Calculated properties

TiAs2 (Pnnm) | DFT-r2SCAN | resistivity times mean free path along worst axis: 115 ×10⁻¹⁶ Ω m²
Fe3Pd6Al (P21/m) | DFT-r2SCAN | resistivity times mean free path along worst axis: 25.7 ×10⁻¹⁶ Ω m² | spin polarisation of current: 70 %